PBE gives rutile WO2(100) surface (10.0 Å thin film) a surface energy σ of 1.51 J/m^2. rSCAN gives dhcp Al(0001) surface (P63/mmc) (4.6 Å thin film) a surface energy σ of 0.81 J/m^2. As measured, Al (Fm-3m) has a mean surface energy of 0.98 J/m². r²SCAN+D3(BJ) predicts that a nanosheet of Sn3SSe5 (Cm) (1 layer thick) has an average nearest-neighbor distance of 2.665 Å, an out-of-plane distance between the outermost atoms of 3.201 Å, a lattice parameter along the a axis of 3.797 Å and a b-axis lattice constant of 19.69 Å. PBE gives In2AlBSb2As2 (Cmm2) a volume of 26.5 Å3/atom. SevenNet-0+D3(BJ) (machine-learned potential) predicts that Ga3AlIn2N6 (P31m) has a volume of 12.6 Å3/atom. r2SCAN predicts that CsCrCl3 (C2/m) (remark: not the ground state) has a shortest interatomic contact of 2.382 Å. PBE predicts that C replacing Ge in ordered Si0.5Ge0.5 (R-3m) (-1% biaxial strain in the (0001) plane (cubic {111}), 1 in 14 substituted) has a calculated maximum bandgap in the neighbourhood of the Fermi energy of 0.470 eV and a calculated occupied-unoccupied gap of 0.470 eV. Experiment gives Si0.5Ge0.5 (alloy, amorphous) an optical gap of 1.43 eV (film, hydrogenated a-Si,Ge:H, about 50 at.% Ge, magnetron sputtered, Tauc plot). HSE06@PBE gives InGaPAs(010) surface (Cm) (4.1 Å thin film) an ionization energy of 5.70 eV. PBE gives hcp Pd(10-10) surface (4.8 Å thin film) a surface energy σ of 1.28 J/m^2. Measurements on Pd (fcc, Fm-3m) find a mean surface energy of 2.1 J/m². PBE+D3(BJ) gives BeCdSSe(11-20) surface (R3m) (3.9 Å thin film) (remark: doubtful: it includes the strain energy of another functional's geometry) a surface energy σ of 0.58 J/m^2. PBEsol gives Cu replacing Ni in PtNiGe (Pmmn) (8.33% Cu doping) a density of electronic states g(E) within roughly 0.4 eV on either side of the Fermi level of 0.453 states/eV per atom. HSE06 predicts that RbKSe3 (P1) has a calculated maximum bandgap in the neighbourhood of the Fermi energy of 1.502 eV and a calculated occupied-unoccupied gap of 1.502 eV.